{"compound": "MoSnS2Se2", "space_group": "P3m1", "system": "point defect Se_Sn^{0} (next to 6 Se), 36 atoms/cell", "method": "DFT (LDA)", "density of states within about 0.4 eV of the Fermi level [states/eV per atom]": 0.207}
{"compound": "NbTa5N6", "space_group": "Pm", "system": "point defect V_N^{0} (site 6 of 6), 24 atoms/cell", "method": "r2SCAN+rVV10", "density of states within about 0.4 eV of the Fermi level [states/eV per atom]": 0.212}